First-principles data

Calculations on C5H3BrN2O2 (space group P1) (at p = 4 GPa) with HSE06+D3 yield a calculated VBM–CBM gap of 3.00 eV. Calculations on Ti4Ni4GeSi3 (space group Pm) with DFT (PBEsol) yield a calculated VBM–CBM gap of 0.00 eV. With DFT (PBEsol), we obtain for Pt3Ag7 (space group C2/m) (ε_biax = +1.5% in the (001) plane, all other strains zero) a calculated VBM–CBM gap of 0.00 eV. With SCAN, we obtain for B2PAs (space group P3m1) a calculated VBM–CBM gap of 1.26 eV. Calculations on Co3Ni (space group I4/mmm) (-1% uniaxial strain along [110]) with DFT (PBEsol) yield a calculated VBM–CBM gap of 0.00 eV. With hybrid DFT (HSE06), we obtain for Ge2Hg2STe3 (space group P4/mmm) a calculated VBM–CBM gap of 0.00 eV. With evGW@r2SCAN, we obtain for SrSi4O9 (space group P-6c2) (constrained to the BaSi4O9 lattice) a calculated VBM–CBM gap of 7.46 eV. With DFT (r2SCAN), we obtain for Co2Ru4Ni6Cu3 (space group C2/m) (-2.25% uniaxial strain along [010]) a calculated VBM–CBM gap of 0.00 eV. Calculations on KLiVF6 (space group P312) with hybrid DFT (HSE06) yield a calculated VBM–CBM gap of 3.16 eV. Calculations on LiNbO2 (space group P63/mmc) (+1.5% uniaxial strain along [1-100]) with LDA (VWN) yield a calculated VBM–CBM gap of 1.49 eV. Calculations on MoOs3 (space group Pmmn) (under biaxial strain of -0.75% in the (100) plane) with hybrid DFT (HSE06) yield a calculated VBM–CBM gap of 0.00 eV. Calculations on Cu2ZnGeTe4 (space group Ama2) with hybrid DFT (HSE06) yield a calculated VBM–CBM gap of 0.37 eV. With hybrid DFT (HSE06), we obtain for Y3AsO6 (space group R-3) a calculated VBM–CBM gap of 3.84 eV. With PBEsol+SOC, we obtain for Pd2B (space group I4/mcm) (on the lattice of Co2B) a calculated VBM–CBM gap of 0.00 eV. Calculations on CdFe3O4 (space group R-3m) with hybrid DFT (HSE06) (remark: doubtful) yield a calculated VBM–CBM gap of 1.32 eV. With B3PW91, we obtain for MgCd2Hg2Se5 (space group I-4m2) a calculated VBM–CBM gap of 1.18 eV.